{"compound": "bare cobalt(0001)", "system": "tricarbonyl(trimethylenemethane)ruthenium adsorbed on a full inhibitor layer of (dimethylamino)trimethylsilane (bound by SiMe3(NMe2) → SiC5H14N* + ½ H2; 2.0 per nm²), less one molecule per cell,, simulation cell cross-section 1.47 nm²", "method": "r²SCAN+rVV10", "shortest distance from the molecule's Ru to the surface's Co [Å]": 2.47, "shortest distance from the molecule's C to the surface's Co [Å]": 1.85, "height of the precursor's Ru above the undisturbed layer's top heavy atom [Å]": -3.1, "net Bader charge of the adsorbed molecule [e]": -1.46}